First-principles data

| crystal | symmetry | case | method | remark | formation enthalpy [eV atom⁻¹] | experimental value |
|---|---|---|---|---|---|---|
| Pd2AgGa | P4/mmm, tetragonal | - | r2SCAN | - | -0.46 | - |
| Ti4CrWGa4 | P4/m, tetragonal | - | PBEsol | - | -0.31 | - |
| Sr2AgPdAu8 | P-6m2, hexagonal | superlattice with 1/1 periodicity | rSCAN | doubtful: it includes the strain energy of another functional's geometry | -0.47 | - |
| Hf2ZrTiC2Si2 | Pm, monoclinic | superlattice with 1/1 periodicity | mBEEF | doubtful: it includes the strain energy of another functional's geometry | -0.80 | - |
| SrCaAgMg | P-1, triclinic | superlattice with 2/2 periodicity | r2SCAN+D3(BJ) | - | -0.12 | - |
| Li2TaNbO4 | P-6m2, hexagonal | superlattice with 3/3 periodicity | HSE06 | - | -2.52 | - |
| TaAs | Pnma, orthorhombic | - | PET-OMat-S (machine-learned potential) | - | -0.46 | - |
| Ti4Fe2IrRh | P4/mmm, tetragonal | superlattice with 1/1 periodicity | optPBE-vdW | - | -0.63 | - |
| La2Au8InAg | P-4m2, tetragonal | superlattice with 2/2 periodicity | WC | doubtful: it includes the strain energy of another functional's geometry | -0.47 | - |
| Sc4BC | Imma | 1 + 1 superlattice | PBEsol | - | -0.25 | - |
| HgRu2P | Cmcm, orthorhombic | - | PET-OMat-S (machine-learned potential) | - | -0.14 | - |
| Ni3C | P6322, hexagonal | - | LDA | - | 0.01 | Ni3C (R-3c): formation enthalpy 9.2 kcal/mol (298 K) |